Computed values

Task: estimate the PBEsol+DMFT result for Hf<sub>2</sub>CrMn<sub>3</sub> (space group R-3m, #166) (-1.2% biaxial strain in the (10-10) plane).
Answer: calculated electronic band gap 0.00 eV